Crystal	System	Method	Remark	Result
amorphous ternary oxide containing indium and gallium in a mole ratio of 1 to 1	O atom (bonded to 2 In and 1 Ga; 3.61 Å from the defect) at interstitial H (charge -1; as a hydroxyl; nearest metals Ga at 2.4 Å, Ga at 2.4 Å, Ga at 2.6 Å, In at 2.9 Å and In at 3.1 Å)	DFT (r2SCAN)	such values missed their lab check; a learned potential made the glass; it may ionize in a larger cell; metals trap two of the electrons, and in HSE06 such forms are almost never as stable as charge +1; includes a lasting rearrangement of the glass; the sign means little, as η is near 1	oxygen-17 quadrupolar coupling C_Q 5.75 MHz; electric-field-gradient (EFG) asymmetry η 0.96
amorphous InGaZnO4	O atom (bonded to 2 Ga and 1 Zn; 3.23 Å from the defect) at an O vacancy (charge 0; the missing O was bonded to 2 In, 1 Ga and 1 Zn; nearest metals In at 1.9 Å, Zn at 2.0 Å, Ga at 2.0 Å, In at 2.1 Å and Zn at 3.3 Å)	HSE06 on r2SCAN geometries	such values missed their lab check; a learned potential made the glass	oxygen-17 quadrupolar coupling C_Q 4.49 MHz
a-In–Ga–Zn–O with cation ratio In:Ga:Zn = 1:3:2	O atom (bonded to 1 Ga and 2 Zn at 1.83 to 1.95 Å), defect-free, quenched sample 5	HSE06 on r2SCAN geometries	such values missed their lab check; a learned potential made the glass	oxygen-17 quadrupolar coupling C_Q 5.38 MHz
a-In–Ga–Zn–O with cation ratio In:Ga:Zn = 3:1:1	O atom (bonded to 2 In, 1 Ga and 1 Zn at 1.89 to 2.29 Å), defect-free, quenched sample 4	DFT (r2SCAN)	such values missed their lab check; a learned potential made the glass	oxygen-17 quadrupolar coupling C_Q 2.44 MHz; electric-field-gradient (EFG) asymmetry η 0.56